DFT results

crystal  symmetry  theory  optical absorption per unit volume of a small spherical particle in water between 400 and 700 nm [μm²/μm³]  optical absorption per unit volume of a small spherical particle in water between 700 and 1350 nm [μm²/μm³]
Zr4CO  P2/m  r2SCAN  16  6.0
La2FeZnN  P4/mmm  r2SCAN  23  6.0